AuRhS2 in R-3m, No. 166; CAM-B3LYP; volume 19.2 Å³ per atom
Mo2SbP in Pmn21; SG4; volume 16.5 Å³ per atom